PdPtAs4 [C2], 2/2 superlattice
functional: PBEsol
mean distance from Pd to its 4 nearest neighbours: 2.423 Å
mean distance from Pt to its 4 nearest neighbours: 2.424 Å

PdAs2 [C2/c]
functional: PBEsol
mean distance from Pd to its 4 nearest neighbours: 2.425 Å